When PtRh5Ti6 (Immm) is calculated with r2SCAN, the formation energy is -0.8 eV/atom. We ran r2SCAN on HfRhPdIn (F-43m) and found that its volume is 17 Å³/atom. We ran r2SCAN on O9Ta2Th2 (C2221) and found that its formation energy is -3.6 eV/atom. We ran GW (G0W0 from r2SCAN) on Mg3O7Ti2 (Cmc21) and found that its theoretical band gap is 5.1 eV. We ran r2SCAN on CoIr (Pmmn) and found that its volume is 13 Å³/atom. We ran HSE06 on C23H27N3O3S (P1) and found that its theoretical least direct gap is 2.06 eV and its theoretical band gap with spin-orbit coupling is 2.06 eV. We ran HSE06 on AgP2O6 (Cmcm) and found that its theoretical band gap is 2.4 eV. When calcium disilicide (P63mc) is calculated with r2SCAN, the states at the Fermi level is 0.12 per eV per atom. We ran r2SCAN on AgBi2Pd8 (Immm) and found that its shear modulus is 35.7 GPa, its Young's modulus is 98.7 GPa, its Poisson ratio is 0.38, its density is 11.9 g/cm³, its hydrostatic bulk modulus is 138 GPa and its universal anisotropy index is 0.99. We ran r2SCAN+U on Ti3NbO8 (C2/m) and found that its electron mass (at 44° from c) is 0.75 m_e, its electron mass (along b) is 1.3 m_e and its electron mass (at 44° from the normal to the bc plane) is 2.4 m_e. When AuIn3Mg3Pd2 (P-62m) is calculated with r2SCAN, the shear modulus is 37.9 GPa, the Young's modulus is 99.2 GPa, the Poisson ratio is 0.31, the density is 8.18 g/cm³, the hydrostatic bulk modulus is 83.2 GPa and the universal anisotropy index is 0.59. When GeS3Si (P21/c) is calculated with HSE06, the theoretical least direct gap is 2.90 eV and the theoretical band gap with spin-orbit coupling is 2.90 eV.